Computed values

1. freestanding (110)-oriented tetragonal HfO$_{2}$ (P42/nmc) thin film with a thickness of 4 cation layers, hkl for a 3.6 × 3.6 × 5.2 Å cell, adsorbate-free, in-plane cell optimized, symmetry enforced, areas quoted as cleaved: r²SCAN+rVV10 (remark: not checked against measurements; keeps its phase only while its symmetry is held) ⟨d$_{bond}$⟩ in cation layer 1 from the surface (both faces averaged) 2.062 angstrom, ⟨d$_{bond}$⟩ in cation layer 2 from the surface (both faces averaged) 2.133 angstrom
2. adsorbed CCHCHCHC(C)CHC on Ru(0001) with preadsorbed CO at 3.9 per nm², supercell area of 1.02 nm²: rev-vdW-DF2 (remark: this method missed its lab check on clean surfaces) ΔE$_{f}$ [CH$_{4}$(g)/H$_{2}$(g) reference] 7.32 eV, adsorption energy relative to that on the clean surface (positive = destabilized) -0.04 eV
3. O vacancy close to the interface between Al$_{2}$O$_{3}$ and 4H-SiC(0001), depth 5.4 Å in a-Al$_{2}$O$_{3}$ from interface 1 with the Si face (0001) of 4H-SiC, site with 3 Al neighbours: HSE (remark: one site in one model; a metastable level; includes a wider rearrangement of the stack; a lower structure may be missing; this method missed its lab check; includes rebonding) vertical +2-to-+1 level measured from the valence band maximum of 4H-SiC 2.85 eV, Franck-Condon relaxation energy in charge state +1 after the vertical transition from +2 1.84 eV, mass-weighted atomic displacement on charge capture or emission, ΔQ (+2/+1) 13.6 amu^½ Å
4. W2N in I41/amd, randomly placed N vacancies, 3.1 per 100 lattice sites, or 9% of the N sites: GGA-PBEsol d$_{min}$(N–N) 2.76 angstrom, shortest N–W distance 2.08 angstrom, d$_{min}$(W–W) 2.66 angstrom
5. Hf-substituted perovskite SrTiO$_{3}$ (1 Hf on Ti sites per 4 formula units), fully strained epitaxial (111) film on SrRuO$_{3}$, P1 phase: r²SCAN+rVV10 (remark: not checked against measurements; for one orientation of the dopants) deformation energy vs. the unstressed lattice 11.8 meV per formula unit, ⟨σ$_{∥}$⟩ (tension positive) -3.1 GPa, ε$_{biaxial}$ (positive in tension) -0.91 %
6. amorphous ternary oxide containing indium and gallium in a mole ratio of 1 to 1, O atom (neighbours Ga at 1.84 Å (which has 4 O), Ga at 1.92 Å (4 O), In at 2.09 Å (5 O); 2.4 Å from the defect) at an O vacancy (charge +2; the missing O was bonded to 2 In and 1 Ga; nearest metals In at 2.2 Å, In at 2.2 Å, Ga at 2.3 Å, Ga at 3.5 Å and Ga at 3.5 Å), 1 eV broadening applied, energy calibrant: measured ZnO peak: r²SCAN with a full core hole (remark: not checked against measurements; a learned potential made the glass) O K-edge absorption cross section at the 1st of 3 peaks 1.00 Mb, oxygen K-edge photoabsorption cross section at peak 2 of 3 0.82 Mb, σ$_{peak}$ (O K-edge XAS, peak 3 of 3) 0.78 Mb
7. InGaZnO$_{4}$ with an amorphous structure, O atom (bonded to 1 In, 1 Ga and 2 Zn; to 2 In, 1 Ga and 2 Zn without the defect; 3.16 Å from the defect) at an O vacancy (charge 0; the missing O was bonded to 2 In, 1 Ga and 1 Zn; nearest metals In at 2.0 Å, In at 2.1 Å, Ga at 2.4 Å, Zn at 2.4 Å and In at 3.2 Å): LAK on r²SCAN geometries (remark: such values missed their lab check; a learned potential made the glass) ¹⁷O quadrupole coupling constant (C_Q) -2.25 MHz
8. the second intermediate in the aqueous cleavage of the Si-Si bond of Si(OH)3-SiH3 (a cluster model of silicon) by OH⁻ with N(CH3)4⁺, 3 further explicit waters, etchant at 1 mol/L, its parts already together, associative path; at this point: with the bond broken and a new group on the center: ωB97M-V/SMD//B3LYP-D4 IAO atomic charge at the Si centre 1.94 e, IAO charge on the leaving Si -0.29 e